First-principles data

crystal, space group, case, method, remark, result
ScInSe2, R3m, "(11-20) surface, 3.8 Å film", HSE06 hybrid DFT, -, ionization potential 5.90 eV
FeB-type ZrGe, -, "(001) slab, 8.1 Å thick film", HSEsol, -, electronic density of states near the Fermi level (within about 0.2 eV) 0.433 states/eV per atom
LaY5As5P, Cm, -, BEEF-vdW, -, electronic density of states near the Fermi level (within about 0.4 eV) 0.120 states/eV per atom
Ir5InAl4, P4/mmm, "Tl(In) center, on 1 of 4 sublattice sites", r²SCAN+SOC, -, electronic density of states near the Fermi level (within about 0.4 eV) 0.211 states/eV per atom
Mg3HfPd4, P4/mmm, "V(Hf)^{0} center, vs. pure elements, 32 atoms/cell", PET-MAD-S 1.6 (machine-learned potential), -, energy of formation 2.08 eV
Sc2RuNi, P4/mmm, "(110) slab, 11.2 Å thick film", HSE06 hybrid DFT, -, electronic density of states near the Fermi level (within about 0.2 eV) 0.548 states/eV per atom
Ruddlesden-Popper Ba2ZrO4, -, "Sc(Ba) center, on 1 of 10 sublattice sites", r2SCAN meta-GGA, -, average distance from the dopant site to its 9 nearest neighbors 2.733 Å; atomic volume change ΔΩ/Ω0 -2.073 %
CsRbK2Sr4Bi4, I4mm, -, PET-OMat-S (machine-learned potential), -, mean atomic volume 48.7 A^3/atom
BiNbO4, P-1, "Pt substituting for Bi (7-fold site), 25% Pt", HSE06 hybrid DFT, doubtful: the result may have an error that comes from the set-up or the analysis, average distance from the dopant site to its 7 nearest neighbors 2.439 Å
AgRa2ReS2O4, I4/mmm, -, DFT (PBEsol), -, mean atomic volume 19.3 A^3/atom
Mg4Zn3, R-3, "Li substituting for Mg (next to 8 Mg and 6 Zn), 1 in 16", r2SCAN meta-GGA, -, ΔE_sub -0.47 eV
Fe2Ga2S5, P-3m1, "sheet, 2 layers", v2-sregTM, not the ground state, ionization potential 4.35 eV
ZrCo6Si6, P6/mmm, -, DFT (PBEsol), -, a-axis lattice constant 4.847 Å; c-axis length 7.479 Å; crystallographic density Dx 6.692 g/cm³; nearest-neighbor distance averaged over all atoms 2.351 Å; mean separation ⟨d⟩ between cobalt and its 10 closest neighbors 2.408 Å
Mg3AuAg2, P4/mmm, "(110) slab, 9.3 Å thick film", DFT (PBEsol), doubtful, electronic density of states near the Fermi level (within about 0.2 eV) 0.309 states/eV per atom
HgZn2S3, Imm2, "(100) surface, 3.9 Å film", r2SCAN meta-GGA, -, CBM depth below vacuum 3.68 eV
Ca3Ag3As2P, P-62m, -, DFT (PBEsol), -, C44 46.51 GPa; maximum zone-centre vibrational frequency of the computational cell 243.5 cm^-1; mixing energy relative to CaAgAs and CaAgP in the P-62m structure 4.834 meV atom⁻¹; Poisson's ratio (Voigt–Reuss–Hill average) 0.248; vL (polycrystal) 4.778 km s⁻¹; transverse elastic wave velocity in the polycrystal 2.767 km s⁻¹
Yb2MnSe4, I41/amd, "Cr substituting for Mn, 1 in 4", PBEsol+SOC, doubtful; 4f moments left out, electronic density of states near the Fermi level (within about 0.4 eV) 0.177 states/eV per atom; total spin moment ms of the cell 18.99 μB; largest on-site spin moment 4.170 μB; highest atom-resolved orbital moment mL in absolute value 0.013 μB
monoclinic TaTe2, C2/m, -, r²SCAN+SOC, -, electronic density of states near the Fermi level (within about 0.4 eV) 0.379 states/eV per atom
CuSbTe, Pnma, "(100) slab, 12.8 Å thick film", HSE06 hybrid DFT, -, CBM depth below vacuum 3.87 eV
MgHgTe2, P-4m2, "V(Mg)^{0} center, vs. pure elements, 32 atoms/cell", r2SCAN meta-GGA, doubtful, energy of formation 3.64 eV
SrSbO2Cl, Cmcm, -, HSE06 hybrid DFT, -, calculated band gap 4.17 eV
Sc4C3, I-43d, "Ta substituting for Sc, 1 in 16", TPSS, -, calculated largest gap near EF 0.305 eV; calculated E_LUMO − E_HOMO 0.000 eV
K2CaHfSe4, P2/m, "Sb substituting for Ca, 1 in 4", DFT-LDA, doubtful: it includes the strain energy of another functional's geometry, ΔE_sub 3.89 eV
Cd2Sn2PSb3, C2, "In(Sn) center, on 1 of 8 sublattice sites", r2SCAN meta-GGA, -, calculated E_LUMO − E_HOMO 0.000 eV
Mg3SSe2, Immm, "(100) slab, 7.6 Å thick film", HSE06 hybrid DFT, -, E_surf 0.75 J m⁻²
Zr2ZnGa3, R-3m, "V(Zr)^{0} center, vs. pure elements, 24 atoms/cell", MACE-MPA-0 (machine-learned potential), -, energy of formation 2.14 eV
HgZn7S8, P3m1, "Hg(Zn)^{0} center (site 4 of 7), vs. pure elements, 48 atoms/cell", HSE06 hybrid DFT, doubtful: it includes the strain energy of another functional's geometry, energy of formation 1.66 eV
BaCaPt, P4/nmm, "(001) slab, 16.1 Å thick film", HSE06 hybrid DFT, -, E_vac − EF 2.51 eV
CuAsO4, I41md, -, optB88-vdW, -, mean atomic volume 10.2 A^3/atom
K2Mg2AsBi, P4mm, -, DFT (PBEsol), -, polycrystalline shear modulus in the Voigt-Reuss-Hill approximation 16.15 GPa; polycrystalline Young's modulus (Hill) 39.70 GPa; C11 58.06 GPa; C12 7.59 GPa; C13 13.59 GPa; C33 36.85 GPa
GeP, -, 2D slab, r2SCAN meta-GGA, -, ionization potential 5.97 eV
Co26Pb, Fm-3m, -, DFT (PBEsol), -, electronic density of states near the Fermi level (within about 0.4 eV) 1.088 states/eV per atom; spin polarization ratio near the Fermi energy -59.65 %; largest on-site spin moment 1.704 μB